Computed values

At the LDA level, SnGe₁₁ (space group C222) shows a density of states within about 0.4 eV of the Fermi level of 0.049 states/eV per atom.

At the BEEF-vdW level, MnFe₂Ni₂ (space group R3̄m) shows a density of states within about 0.2 eV of the Fermi level of 1.023 states/eV per atom, a spin polarisation near the Fermi level of -62.96 % and a largest spin moment on one atom of 3.127 μB.

At the r²SCAN level, RuPtAl4 (space group R-3m) shows an energy of formation of -0.66 eV/atom.

According to GGA-PBEsol, the V_Na[0] defect in K₃NaZn₂Sn₂ (space group Pm) (supercell of 32 atoms) (remark: doubtful) has a net spin moment of the cell of 0.498 μB and a largest spin moment on one atom of 0.033 μB.

According to HSE, a (100)-oriented Ta₄Nb₅ surface (space group I4/mmm) (thickness t = 19.7 Å) has a density of states within about 0.2 eV of the Fermi level of 0.846 states/eV per atom.

At the DD-r²SCANH level, Hf₃Zr₂SSe₉ (space group P3m1) shows a theoretical widest gap near the Fermi level of 1.127 eV and a theoretical gap between filled and empty levels of 1.127 eV.

At the HSE level, the (110) surface of SrPSe3 (space group P21/c) (9.2 Å film) shows an electron affinity of 4.89 eV.

According to GGA-PBEsol, a neutral Y interstitial in BaYB12 (space group P4/mmm) (28-atom cell, from the pure elements) has a defect formation energy of 4.64 eV.

According to r²SCAN+SOC, the Pb_Ga defect (site 4 of 4) in Ga₂Al₂AsSb₃ (space group Pm) (1 out of 8) (remark: doubtful: it includes the strain energy of another functional's geometry) has a substitution energy of 1.40 eV.

At the r²SCAN level, a (110)-oriented Hf₅CN₄ surface (space group C2/m) (thickness t = 12.1 Å) shows a density of states within about 0.2 eV of the Fermi level of 0.279 states/eV per atom.

At the HSE level, Pd₃S₄ (space group Fd3̄m) shows a density of states within about 0.4 eV of the Fermi level of 0.219 states/eV per atom.

At the HSE level, Ge₃Si₇C₂ (space group P3m1) shows a density of states within about 0.4 eV of the Fermi level of 0.051 states/eV per atom.

According to HSE, a thin film exposing the (110) face of Sc₄Ru₃Si (ca. 9 Å thick, in the ordered crystal's own setting, outermost Ru sites occupied by Ir) (remark: doubtful) has a density of states within about 0.2 eV of the Fermi level of 0.471 states/eV per atom.

According to DD-r²SCANH, the V_P[0] defect (next to 1 Al, 2 Ga and 1 In) in InGaAlP₃ (space group P2₁) (supercell of 24 atoms) (remark: doubtful) has a net spin moment of the cell of 0.500 μB and a largest spin moment on one atom of 0.087 μB.

At the GGA-PBEsol level, a (100)-oriented Rh₄Zn₃Sb surface (space group I4/mmm) (thickness t = 8.6 Å) shows a work function of 4.76 eV.

According to r²SCAN, the (11-20) surface of RhNiCu2 (space group R-3m) (3.9 Å film) has a work function of 4.38 eV.

At the PET-OMat-S (machine-learned potential) level, the (100) surface of In2GaAlTe4 (space group I-42m) (16.6 Å film) shows a surface energy of 0.10 J/m2.

At the HSE level, the Li_Ag defect in NbPd₉Ag₂ (space group P4/mmm) (1 out of 4) shows a substitution energy of -0.91 eV.

At the HISS level, the Oᵢ[0] defect in Fr₃As (space group P6₃/mmc) (supercell of 24 atoms) shows a density of states within about 0.4 eV of the Fermi level of 0.920 states/eV per atom.

According to r²SCAN+SOC, La₂AgBi (space group P4/mmm) has a density of states within about 0.4 eV of the Fermi level of 0.846 states/eV per atom.

At the MS-PBEl level, NbPd₂Al₃ (space group P4/mmm) shows a density of states within about 0.2 eV of the Fermi level of 0.322 states/eV per atom.

According to MS-B86bl, the S_Se defect in NaCl-type MgSe (1 out of 27) has a theoretical widest gap near the Fermi level of 2.349 eV and a theoretical gap between filled and empty levels of 2.349 eV. As measured, undoped MgSe (zincblende, F-43m) has a band gap of 4.0 eV.

At the WC level, Sr substituting for Y in M-YTaO4 (space group C2/c) (1 in 4) shows a net spin moment of the cell of 0.906 μB and a largest spin moment on one atom of 0.114 μB.

At the r²SCAN+SOC level, the In_Ag defect (next to 8 Ag and 4 Au) in Au₂Ag₃ (space group I4/mmm) (1 out of 15) shows a density of states within about 0.4 eV of the Fermi level of 0.258 states/eV per atom.